Computed values

We ran HSEsol on Zn-site In (site 2 of 3) in Sr2Zn4AlSn3 in C222 (1 in every 12 substituted) and found that its density of states within about 0.4 eV of the Fermi level is 0.186 states/eV per atom.
We ran HSE06 on a neutral Al vacancy (next to 6 Al and 8 Co) in IrCo4Al5 in Cmmm (40-atom supercell) and found that its density of states within about 0.4 eV of the Fermi level is 0.141 states/eV per atom.